Simulation summary

near-interface Sb_Si defect on a Si DB site (three N neighbors) in the SiO2/Si3N4 stack, a-Si3N4 side of interface 1, d = 6.8 Å / HISS (remark: one site in one model; the glass itself may hold the carrier; the same calculation in HSE06 missed its lab check) / transition level above valence band of amorphous Si3N4 (+1/0) 0.50 eV
bare (111) face of copper, tricarbonyl(trimethylenemethane)ruthenium adsorbed on a full inhibitor layer of trichloro(propyl)silane (bound by Si(nPr)Cl3 → SiC3H7Cl2* + Cl*; 2.0 per nm²), less one molecule per cell,, 1.48 nm² supercell / r2SCAN+rVV10 / shortest distance from the molecule's C to the surface's Cu 2.06 Å / height of the precursor's Ru above the undisturbed layer's top heavy atom -1.8 Å / net Bader charge of the adsorbed molecule -0.58 e
amorphous InGaZnO4, Zn atom (bonded to 3 O; 3.86 Å from the defect) at an O vacancy holding one H (charge -1; as H on metal; the missing O was bonded to 3 In and 1 Zn; nearest metals Zn at 1.6 Å, In at 1.9 Å, In at 2.4 Å, In at 2.4 Å and Ga at 3.5 Å) / LAK on r2SCAN geometries (remark: such values missed their lab check; a learned potential made the glass; metals trap two of the electrons, and in HSE06 such forms are almost never as stable as charge +1) / quadrupole coupling C_Q of ⁶⁷Zn 50.3 MHz
gaseous SiMeI, name: iodo(methyl)silicon / ωB97M-V//ωB97X-D3(BJ) (remark: not checked against measurements) / vertical ionization energy 8.65 eV / adiabatic ionization energy 8.31 eV / vertical electron affinity 0.89 eV / adiabatic electron affinity 1.10 eV / anion vertical detachment energy 1.20 eV
methylated silica glass (SiCOH) with three Si atoms per methyl group (simulation cell Si30C10O55H30), reaction Si-CH3 + H2 → Si-H + CH4 of one molecule with one Si-CH3 bond, a single 1.84 Å bond, picked for its low TS energy, between the attacked Si (bound to 3 O, 1 C) and the leaving C (bound to 3 H, 1 Si, angles to the bond 109°, 110°, 115°) / PBE0-D3(BJ) on r2SCAN+rVV10 geometries (remark: barely checked against measurements; the glass is a bond-switching model; other bonds change too; probably about 0.2 eV too low, to judge by coupled cluster on molecules) / transition-state energy (relative to the free gas and the empty glass) 2.86 eV / activation barrier (from the molecule's lowest state beside the bond) 2.97 eV
HfO2 (Pca2₁), coherent (nucleation-free) switching through Pbcm, oxygen shifting across the cation planes, (111) film, +2% biaxial strain / r2SCAN+rVV10 (remark: not checked against measurements) / switching barrier 184.5 meV per formula unit / spontaneous polarization (half the charge switched along c) 71.4 μC/cm² / spontaneous polarization (normal to the film) 40.7 μC/cm²
unsupported 7-cation-layer (101) slab cleaved from ferroelectric o-Hf0.5Zr0.5O2 (Pca21), P ∥ c, alternating Hf/Zr planes, unpassivated / HSE06 on r2SCAN+rVV10 geometries (remark: not checked against measurements; the k-mesh can miss a band edge) / ionisation energy (polarization's positive face) 5.35 eV / ionisation energy (polarization's negative face) 7.39 eV / electron affinity (polarization's positive face) 1.57 eV / electron affinity (polarization's negative face) 3.60 eV / computed band gap (counting any surface states) 3.8 eV
gaseous MoCp(OMe)2, name: (cyclopentadienyl)dimethoxomolybdenum / ωB97M-V//ωB97X-D3(BJ) / Mo 4d share of the extra electron's orbital in the relaxed anion 70 % / C 2p share of the extra electron's orbital in the relaxed anion 14 % / Mo 5s share of the extra electron's orbital in the relaxed anion 11 % / root-mean-square radius of the extra electron's orbital in the relaxed anion 1.7 Å
diamond cubic Si (Fd-3m), Co_Si center, spin state with total moment 1 μB for defect charge 0 and 2 μB for defect charge -1 / HISS + one-dimensional multiphonon theory with HSE06 coupling (remark: may be a broken-symmetry spin state; from an extrapolated curve; other routes probably dominate; such values missed their lab check badly, and real capture can be far faster) / direct multiphonon capture cross-section at 300 K (electron capture at charge 0) 1e-24 cm² / direct multiphonon capture cross-section at 300 K (hole capture at charge -1) 1.9e-22 cm²
isolated neutral Sc–Ti diatomic system, lowest potential curve found, separated-atom asymptote set to zero / scalar-relativistic Hartree-Fock (remark: not checked against measurements) / interaction energy (1.8 Å apart) 5.303 eV / interaction energy (2 Å apart) 3.367 eV
gas-phase reaction Hf(NHiPr)(NMe2)3 → Hf(NMe2)3 + NHiPr / PBE0-D3(BJ) (remark: not checked against measurements) / bond dissociation enthalpy at 298 K 404.7 kJ/mol / reaction entropy at 298 K and 1 bar 195 J/(mol K)
MoOF4* + B* -> MoOF3* + BF* on Mo (110) / harmonic transition-state theory on rev-vdW-DF2 (remark: this method missed its lab check on barriers) / log10 of the forward rate constant in s⁻¹ (200 °C, per site at unit coverages) 6.1 / log10 of the forward rate constant in s⁻¹ (300 °C, per site at unit coverages) 7.3 / log10 of the forward rate constant in s⁻¹ (400 °C, per site at unit coverages) 8.1 / log10 of the backward rate constant in s⁻¹ (300 °C, per site at unit coverages) -2.1
TiN(100) (clean surface), N atom (bonded to H and 2 C, and to Ti of the surface) of intact adsorbed HNMe2, adsorption density 0.86 nm⁻² / r2SCAN on r2SCAN+rVV10 geometries / Bader charge of N (ground state) -1.19 e
gas-phase electron-impact dissociative ionization IrO3 + e⁻ → O⁺ + IrO2 + 2e⁻ / ωB97M-V//ωB97X-D3(BJ) (remark: not checked against measurements; the double hybrid and the other functionals disagree) / thermochemical threshold energy at 0 K 17.88 eV
the reaction (CH3)3CNH2* → CH3C(CH2)(CH3)NH2* + H* on Ni(111) / rev-vdW-DF2 (remark: this method missed its lab check) / activation barrier from the adsorbed reactant 0.78 eV / energy of the transition state relative to the gas-phase reactant -0.46 eV
4H-CSi, V_C–As_Si pair, minimum-energy configuration at every charge state / hybrid DFT (HSE06) (remark: not checked against measurements) / change in formation energy at a hydrostatic volume change of -1.5% (charge +1, Fermi level at the valence band top) 19 meV / change in formation energy at a hydrostatic volume change of +1.5% (charge +1, Fermi level at the valence band top) -30 meV / change in formation energy at -2% biaxial strain in the (001) plane (charge +1, Fermi level at the valence band top) -331 meV / change in formation energy at +2% biaxial strain in the (001) plane (charge +1, Fermi level at the valence band top) 324 meV / change in formation energy at -1% strain under uniaxial stress along [100] in the most favourable orientation (charge +1, Fermi level at the valence band top) -7 meV / change in formation energy at +1% strain under uniaxial stress along [100] in the most favourable orientation (charge +1, Fermi level at the valence band top) 89 meV
OH-terminated a-MoO3 (4.1 OH/nm²) as a model for molybdenum native oxide, dichlorobis(cyclopentadienyl)hafnium adsorbed, 1.46 nm² supercell / rev-vdW-DF2//r2SCAN+rVV10 (remark: not checked against measurements; one patch of a glass that a learned potential made) / molecular adsorption energy (negative if bound) -0.86 eV
an adlayer of NH2 on Si-terminated C49-TiSi2(021) (axes a < c < b), 1.36 nm² cell / RPBE//rev-vdW-DF2 (remark: not checked against measurements; the surface itself rearranges; may be far too high, as forms that rebuild the surface were set aside) / mean formation energy per adsorbate (16.2 per nm², against NH3(g) and H2(g)) 0.38 eV
Ru (P63/mmc), N_i center / RPBE (remark: not checked against measurements) / formation energy relative to that of N's most stable site 0.00 eV
F at the Σ5 (310)[001] symmetric tilt grain boundary in bcc W, 1.26 solute atoms per nm² / DFT-PBEsol (remark: the same calculation in r2SCAN missed its lab check) / segregation energy from its most stable site in bulk W (negative if bound) (most stable site) -2.78 eV
Cl substituting for Co at the coincidence interface of Si-terminated CoSi2(111) with N-terminated WC-type TaN(0001), 0.86 nm² of interface per solute atom, surface cell ratio 7:12, relative rotation 10.9°, residual TaN strain -2.2% / -2.2% / DFT (r2SCAN) (remark: this method missed its lab check; an idealized interface, with no sites tried inside the TaN; a lower structure may exist; the clean interface may be only metastable; the conductor would break within itself first; the fracture surfaces are metastable) / Rice-Wang change in the work of separation per solute atom (negative if embrittling) (solute on the CoSi2 fracture surface) -2.40 eV / change in the work of separation per area (solute on the CoSi2 fracture surface) -0.45 J/m²
unsupported 6-cation-layer (001) slab cleaved from ferroelectric o-ZrO2 (Pca21), c-axis polarization, 27 Å² cell, 4 H2O added to each surface, 1 H⁺ relocated from the positively poled to the negatively poled surface / r2SCAN+rVV10 (remark: not checked against measurements; rough, as the bare film leaves this phase) / energy change from the bare film (per cell, taking up H2O, negative if favorable) -9.815 eV
non-crystalline TiO2 with 4.1 surface OH groups per square nanometer, bis(ethylcyclopentadienyl)ruthenium adsorbed on a full inhibitor layer of trimethoxy(propyl)silane (bound by Si(nPr)(OMe)3 + H* → SiC5H13O2* + CH4O; 2.0 per nm²), less one molecule per cell,, 1.46 nm² supercell / transition-state theory on rev-vdW-DF2//r2SCAN+rVV10 (remark: not checked against measurements; one patch of a glass that a learned potential made; with estimated vibrations) / Arrhenius activation energy of molecular desorption (250 °C) 0.72 eV / log10 of the rate constant of molecular desorption in s⁻¹ (150 °C) 9.6 / log10 of the rate constant of molecular desorption in s⁻¹ (250 °C) 11.3 / log10 of the rate constant of molecular desorption in s⁻¹ (350 °C) 12.4
WF6 adsorption on the bare alpha-quartz SiO2(0001) slab capped by siloxane bridges, adsorbed without dissociation, 0.70/nm² / HSE06-D3//r2SCAN+rVV10 (remark: not checked against measurements) / adsorption energy (negative if bound) -0.35 eV
initially bare NiAl(110), after adsorbing 8.7 Br per nm², 0.92 nm² cell / r2SCAN+rVV10 / mean Bader charge before the modification (surface Ni bonded to 1 Br of the added atoms) -1.81 e / mean Bader charge after the modification (surface Ni bonded to 1 Br of the added atoms) -1.59 e / mean length of the intact back bonds to Al before the modification (surface Ni bonded to 1 Br of the added atoms) 2.448 Å / mean length of the intact back bonds to Al after the modification (surface Ni bonded to 1 Br of the added atoms) 2.448 Å
sapphire (Al2O3), Au_i center, defect charge of +1 / DFT (r2SCAN) / Bader charge of O (one atom 1.3 Å from the defect's centre) -1.61 e / Bader charge of Al (one atom 1.5 Å from the defect's centre) 2.48 e / Bader charge of O (one atom 1.8 Å from the defect's centre) -1.67 e / Bader charge of O (one atom 2.1 Å from the defect's centre) -1.70 e / Bader charge of Al (one atom 2.4 Å from the defect's centre) 2.49 e / Bader charge of O (one atom 2.4 Å from the defect's centre) -1.53 e
HfF4(100) slab, reaction Hf* + 4 F* + HI(g) → Hf vacancy + HfF3I(g) + HF(g) at a top Hf atom (originally bonded to 6 F), 1.52 nm² surface cell / r2SCAN+rVV10 (remark: this method missed its lab check on which materials etch) / overall reaction energy per atom removed 3.96 eV
single Mo adatom on the Ta(110) surface alloy with 25 at.% Zn in the outermost layer / RPBE (remark: the same calculation in r2SCAN+rVV10 missed its lab check on metal adatoms; the added element's arrangement is assumed) / adsorption energy from the free atom (negative if bound) -4.545 eV
an isolated pair of neutral Si and Br atoms, lowest electronic state found, relative to the separate atoms / scalar-relativistic CCSD(T) (remark: not checked against measurements) / interaction energy (0.5 Å apart) 1012.1 eV / interaction energy (0.6 Å apart) 573.4 eV / interaction energy (0.7 Å apart) 335.3 eV / interaction energy (0.8 Å apart) 209.4 eV / interaction energy (0.9 Å apart) 137.8 eV / interaction energy (1 Å apart) 93.26 eV
AsGa (F-43m), antiphase boundary on (110), rigidly shifted along the boundary plane from the ideal structure, periodicity 30 Å / TASK on r2SCAN geometries (remark: not checked against measurements) / computed band gap narrowing 0.435 eV / valence band edge relative to the perfect crystal's 0.366 eV / conduction band edge relative to the perfect crystal's -0.070 eV
oxygen-deficient Al-doped rutile TiO2 (2 Ti-site Al and 1 O vacancy in 16 f.u.), most stable ordering identified (Cm), optimized at zero stress, undistorted rutile axes labeled so that a ≤ b / DFT-PBEsol (remark: the same calculation in r2SCAN+rVV10 missed its lab check; functionals disagree on whether it's polar; the cell is polar, so this may be a frozen ferroelectric's response; undoped rutile TiO2 comes out much too soft) / soft-mode frequency along a 65 cm-1 / soft-mode frequency along b 65 cm-1 / soft-mode frequency along c 65 cm-1 / soft-mode share of the ionic permittivity along a 0.26 / soft-mode share of the ionic permittivity along b 0.26 / soft-mode share of the ionic permittivity along c 0.43
reaction Cu(C2H5)* → Cu* + C2H5* on Al-terminated θ-CuAl2(001) / harmonic transition-state theory on rev-vdW-DF2 (remark: this method missed its lab check on barriers) / log10 of the forward rate constant in s⁻¹ (200 °C) 8.2 / log10 of the forward rate constant in s⁻¹ (300 °C) 8.9 / log10 of the forward rate constant in s⁻¹ (400 °C) 9.3